Computed values

formula, space group, system, method, remark, result
rutile VO2, P42/mnm, -, HSE06, -, spin polarization near the Fermi level 99.92 %; maximum local spin moment 0.891 μ_B
FeCoPt2, "Cm, no. 8", "(0 1 0) facet, 6.7 Å film", r²SCAN, -, net magnetization 1.5 μB per atom
Hf2Nb2C3, "C2/m, no. 12", -, HSE06, -, calculated energy band gap 0.0 eV
ScNiAlN, "P4/nmm, no. 129", "(1 0 0) facet, 5.0 Å film", r2SCAN+rVV10, -, surface formation energy 2.0 J m⁻²
MgHg2SSe2, "Cmc2_1, no. 36", "(0 1 0) facet, 7.3 Å film", PBEsol, -, EA 4.5 eV
Pt3Al, I4/mcm, "W substituting for Pt (site 1 of 2), 16.7% W", HSE06, -, "near-Fermi-level density of states (DOS, window half-width ≈ 0.4 eV) 0.578 states/eV per atom"
RuIr3, "P4/mmm, no. 123", "Cu replacing Ir (next to 8 Ir and 4 Ru), 1 in 24", HSE06, -, "near-Fermi-level density of states (DOS, window half-width ≈ 0.4 eV) 0.702 states/eV per atom"
chalcopyrite cadmium tin arsenide, -, "Ni replacing Sn, 1 in 8", PBEsol, -, ΔE_sub 1.2 eV
inverse Heusler Mn2CoGa, -, "(1 1 0) facet, 6.0 Å film", HSE06, doubtful, work function 4.6 eV
Ge2MnSe4, "R-3m, no. 166", "Fe replacing Mn, 1 in 4", rVV10, doubtful, ΔE_sub 0.5 eV
chalcopyrite GaAlAs2, -, "(1 1 0) facet, 18.0 Å film", HISS+SOC, -, ionization potential 5.8 eV
ThPdPb, F-43m, "Pt substituting for Pd, 1 in 8", r²SCAN, -, ΔE_sub -0.6 eV